{"compound": "Mo₂C (010) (Pbcn)/Ag₄SiO₄ (110) (P4₂/n) stack", "method": "r2SCAN+rVV10 with HSE06 band edges", "remark": "this method failed a lab check: a barrier's change between two metals on one substrate", "n-type Schottky barrier height [eV]": 0.496, "p-type Schottky barrier height [eV]": 1.30}